MnZrF6 (R-3)
functional: TASK
remark: doubtful
electron effective mass: 2.86 m_e

ordered Cd0.8Hg0.2Se (R3m)
functional: HSE06 hybrid DFT
lowest optical phonon at the zone centre (negative if imaginary): 21.82 cm⁻¹

Mg3Hf2TiIr3Ga3 (Imm2), biaxially strained by +3.6% in the (001) plane, cell otherwise fixed
functional: GGA-PBEsol
computed band gap: 0.88 eV

Al2In2PAsSb2 (Cm), uniaxially strained by -1.5% along [100]
functional: HSE06 hybrid DFT
longest distance from In to its first shell of neighbours: 2.795 Å
mean transverse strain: 0.358 %

Ba2LuPO6 (Fm-3m)
functional: GGA-PBEsol
Poisson's ratio (Hill average): 0.249
longitudinal speed of sound in a polycrystal: 6.310 km/s
transverse speed of sound in a polycrystal: 3.650 km/s
elastic Debye temperature: 520.8 K

LuZrRu2 (Fm-3m)
functional: GGA-PBEsol
density of states within about 0.4 eV of the Fermi level: 0.514 states/eV per atom
shear modulus (Hill average): 77.41 GPa
Young's modulus (Hill average): 202.1 GPa
highest zone-centre vibration of the computed cell: 181.1 cm⁻¹
energy of mixing from LuRu and ZrRu in the Pm-3m structure: -36.61 meV/atom
Poisson's ratio (Hill average): 0.305

HfNi2Si2 (I4/mmm), constrained to the TiNi2Si2 lattice
functional: LDA (VWN)
density of states within about 0.2 eV of the Fermi level: 0.627 states/eV per atom

Pb4SnS4Se (R-3m), +2% biaxial strain parallel to (0001)
functional: r2SCAN meta-GGA
lowest optical phonon at the zone centre (negative if imaginary): -70.71 cm⁻¹

cubic BaFeO3 (Pm-3m), under an applied pressure of 1.5 GPa
functional: WC
density of states within about 0.2 eV of the Fermi level: 0.218 states/eV per atom
spin polarisation near the Fermi level: -17.78 %
largest spin moment on one atom: 2.895 μB

ordered BaI1.5Br0.5 (P-4m2)
functional: HSE06+D3
highest zone-centre vibration of the computed cell: 98.81 cm⁻¹
energy of mixing from BaI2 and BaBr2 in the Fm-3m structure: 17.77 meV/atom

MgHfF6 (C2/m), constrained to the MgTiF6 lattice
functional: Hartree-Fock
computed smallest direct gap: 19.84 eV

HfSnO4 (Pmmm)
functional: DFT-LDA
computed band gap: 2.14 eV

Rb2CuAgZn2Se4 (C2/m)
functional: PET-MAD-S 1.6 (machine-learned potential)
bulk modulus: 22 GPa

SrAl2Se4 (Cccm)
functional: AM05
remark: doubtful: it includes the strain energy of another functional's geometry
formation energy: -1.23 eV/atom

Ca2Cu2SiGe (P-6m2)
functional: HSE12+SOC
remark: doubtful: it relaxed to a cell whose proportions differ from the given one's by over 8%
lowest optical phonon at the zone centre (negative if imaginary): 76.75 cm⁻¹

Mn4Fe2Si3Ge3 (Imm2)
functional: N12
remark: doubtful: it includes the strain energy of another functional's geometry
formation energy: -0.32 eV/atom

WN (P6_3mc)
functional: r2SCAN meta-GGA
density of states within about 0.4 eV of the Fermi level: 0.358 states/eV per atom

K2CaMgF6 (Fm-3m), constrained to the Rb2CaMgF6 lattice
functional: HSE06 hybrid DFT
computed smallest direct gap: 8.747 eV

2H delafossite CuAlO2, uniaxially strained by -4.5% along [1-100]
functional: HSE06 hybrid DFT
computed smallest direct gap: 3.823 eV

TaW (P2_1/m)
functional: EAM (force field)
volume: 16.8 Å³/atom

Ca2VAsO7 (Cm)
functional: GGA-PBEsol
remark: without LO-TO splitting
highest zone-center phonon: 915 cm-1

MgCdSi2P4 (I-4)
functional: DFT-LDA
volume: 20.4 Å³/atom

BeZn2SeTeS (Cm)
functional: SOGGA11
hole mass (harmonic mean over directions): 0.329 m_e

Mg2BeZnSe4 (I-42m)
functional: r2SCAN meta-GGA
lowest optical phonon at the zone centre (negative if imaginary): 85.00 cm⁻¹

Ca2MgN2 (C2/m), +0.5% biaxial strain in the (001) plane
functional: HSE06 hybrid DFT
remark: without LO-TO splitting
highest zone-center phonon: 576 cm-1

K2PdPt2Te4 (Fmmm)
functional: r2SCAN+rVV10+SOC
volume: 30.0 Å³/atom

MgAgVO4 (I-4)
functional: HSE06 hybrid DFT
volume: 15.6 Å³/atom

ordered Mg0.75Cd0.25O (P-6m2), constrained to the Mg3ZnO4 lattice
functional: GGA-PBEsol
computed smallest direct gap: 1.690 eV

PdAg8 (I4/mmm)
functional: r2SCAN+rVV10
formation energy: -0.04 eV/atom

Ni5Al3 (Im-3m)
functional: HSE06 hybrid DFT
computed band gap: 0.00 eV

Ca2RhLiN (P4/mmm), on the lattice of Ca2RhAgN
functional: DFT-LDA
density of states within about 0.2 eV of the Fermi level: 0.503 states/eV per atom

AgCuCl6 (R-3)
functional: r2SCAN meta-GGA
density: 3.550 g/cm³
mean distance to the nearest neighbour: 2.345 Å
lattice constant a: 6.178 Å
lattice constant c: 16.31 Å
mean distance from the Cl site to its 2 nearest neighbours: 2.401 Å